Simulation summary

(100)-oriented t-HfO2 (P42/nmc) between two molybdenum (110) electrodes shorted together (8 cation planes thick, clamped to the polar phase's lattice, pseudocubic indices, fourfold axis in the plane along the polar phase's long axis, bcc Mo strained to fit the film, abrupt single-domain model) was studied in PBEsol on r²SCAN+rVV10 geometries (remark: not checked against measurements), where its magnitude of E⊥ in the film equals 0.1 MV/cm.